rev-vdW-DF2 predicts that a 6-atom Sn nanocluster on the (0001) face of 4H-SiC, with one hydrogen atom bound to each outermost silicon atom (lowest-energy structure found, unreacted with the surface) (remark: the same calculation in r2SCAN+rVV10 missed its lab check) has a cluster binding energy per atom vs. separated adatoms on the surface (positive = bound) of 2.24 eV, a detachment energy of one atom to an isolated adatom of 3.04 eV, a fragmentation energy, N → 4 + 2 atoms, both fragments adsorbed of 3.71 eV and a fragmentation energy, N → 3 + 3 atoms, both fragments adsorbed of 4.41 eV.
r2SCAN+rVV10 gives the etch step (*Si)(*SiH)2Si• + Cl2(g) → (*Si)(*SiH)2SiCl + Cl(g) (the dangling bond taking Cl from Cl2) on H/Si(110) at a coverage of one H on every top-layer Si atom (cell area 1.25 nm²) (remark: not checked against measurements; other bonds change too) a desorption energy of the gas-phase product of 1.72 eV.
r2SCAN-D4//ωB97X-D3(BJ) predicts that the silyl-transfer reaction SiH2I2 + SiHCl3 → SiHI2SiCl3 + H2 in the gas phase (remark: not checked against measurements) has an enthalpy change from reactants to products at 298 K of -0.3 kJ/mol.
RPBE on r2SCAN geometries predicts that vacancy-mediated migration of lanthanum in nickel disilicide (NiSi2) [Fm-3m] (Si sublattice, paired with V_Si, rich limits at the elemental references or the onset of spontaneous vacancy formation, other compounds not considered) (remark: the same calculation in r2SCAN missed its lab check; an upper bound; diffusion in real samples may be far faster) has an activation energy of diffusion with equilibrium vacancies, Ni-rich of -0.82 eV and an activation energy of diffusion with equilibrium vacancies, Si-rich of -0.35 eV.